DFT results

Formula; System; Method; Remark; Result
decomposition of surface-bound H₂O₂ to surface-bound OOH and hydrogen adatom on Pt(111); -; rev-vdW-DF2; -; "O-H distance in the transition state (breaking bond) 1.46 Å; magnitude of the transition state's imaginary frequency (rigid slab) 664 cm-1; net Bader charge on the adsorbate in the transition state -0.08 e; zero-point correction to the forward barrier -0.15 eV"
step H₂O* + Cl* → HCl* + OH* on Mo(110) with a preadsorbed Cl coverage of 8.9 nm⁻²; simulation cell of 1.12 nm² in the surface plane; rev-vdW-DF2; the layer rearranges into a higher form than its reference, and a lower one may exist; "O-H distance in the transition state (breaking bond) 1.12 Å; H-Cl distance in the transition state (forming bond) 1.68 Å; magnitude of the transition state's imaginary frequency (rigid slab) 69 cm-1; net Bader charge on the adsorbate in the transition state -0.65 e; zero-point correction to the forward barrier -0.02 eV"
decomposition of surface-bound H₂O to surface-bound OH and H on Ir(111) with 7.8 coadsorbed Cl atoms per nm²; simulation cell of 1.03 nm² in the surface plane; rev-vdW-DF2; "the layer rearranges into a higher form than its reference, and a lower one may exist; the search may have missed a lower arrangement of the layer"; "O-H distance in the transition state (breaking bond) 1.64 Å; magnitude of the transition state's imaginary frequency (rigid slab) 171 cm-1; net Bader charge on the adsorbate in the transition state -0.20 e; zero-point correction to the forward barrier -0.16 eV"
H₂O* dissociation into OH* + H* on the Ru(0001) surface at an acac coverage of 2.5 nm⁻²; 1.59 nm² cell, acac: acetylacetonate; rev-vdW-DF2; -; "O-H distance in the transition state (breaking bond) 1.46 Å; magnitude of the transition state's imaginary frequency (rigid slab) 1110 cm-1; net Bader charge on the adsorbate in the transition state -0.34 e; zero-point correction to the forward barrier -0.23 eV"
reaction H2O* + O* → 2 OH* on Al/Rh-terminated RhAl(110) precovered with 8.9 O per nm²; simulation cell of 1.01 nm² in the surface plane; rev-vdW-DF2; "the surface itself rearranges; the layer rearranges into a higher form than its reference, and a lower one may exist; may include a further rebuilding of the surface"; "O-H distance in the transition state (breaking bond) 1.25 Å; H-O distance in the transition state (forming bond) 1.24 Å; magnitude of the transition state's imaginary frequency (rigid slab) 732 cm-1; net Bader charge on the adsorbate in the transition state -1.60 e; zero-point correction to the forward barrier -0.15 eV"